vdW-DF3-opt1 gives Ca$_2$GaNaO$_4$ [I$\bar{4}$2m] a mean atomic volume of 14 A^3/atom.
r2SCAN predicts that In$_3$NaSb$_2$Te$_2$ [P$\bar{4}$m2] has an electron band mass of 0.07 m0.
OFR2 predicts that Pd6Cu2B [Fm-3m] (+1% biaxial strain in the (001) plane) has a density of states within about 0.2 eV of the Fermi energy of 0.579 states/eV per atom.
rMS-RPBEl predicts that InYZn$_4$ [Cmmm] has a calculated electronic band gap of 0.0 eV.
MACE-MPA-0 (machine-learned potential) gives In$_2$S$_3$Se$_3$Zr$_2$ [Pm] a G$_{VRH}$ of 13.92 GPa, a VRH-averaged elastic modulus E of 35.91 GPa, a ν$_{VRH}$ of 0.289, a longitudinal sound velocity v$_l$ (polycrystalline) of 3.041 km/s, an aggregate shear-wave velocity V$_S$ of 1.655 km/s and an elastic Debye temperature θ$_D$ of 189.7 K.
BEEF-vdW gives BiCl$_6$In [R$\bar{3}$] a wavenumber of the lowest-lying optical phonon at the Brillouin zone centre (negative if imaginary) of 58.39 cm-1.
r2SCAN predicts that Al$_2$SeTeZr$_2$ [P4mm] (-1% biaxial strain in the (110) plane) has an a-axis length of 4.596 Å, a unit cell dimension c of 6.292 Å, a mass per unit volume of 5.538 g cm⁻³, an average nearest-neighbour interatomic distance of 2.673 Å, a shortest bond length from Se to its first coordination sphere of 2.528 Å and a maximum first-shell Se–neighbour separation r$_{max}$ of 3.311 Å.
HSE06 predicts that N$_2$NbZr [P$\bar{6}$m2] (on the lattice of HfZrN2) (remark: doubtful) has an average v$_F$ of 4.588 10⁵ m/s.
rVV10 gives Br$_4$Mo [C2/m] (+1.6% uniaxial strain along [001]) a net magnetic moment μ of 0.2 μB/atom.
SevenNet-l3i5 (machine-learned potential) predicts that Co$_4$Ge$_4$Ta$_3$ [Immm] (remark: without LO-TO splitting) has a top zone-centre optical mode of 321 cm-1.
HSE06 gives Nb$_2$S$_5$ [Pmma] a calculated electronic band gap of 0.0 eV.
PBEsol predicts that Ga$_2$S$_2$Se$_3$ [Cm] has an elastic Debye temperature θ$_D$ of 264.5 K.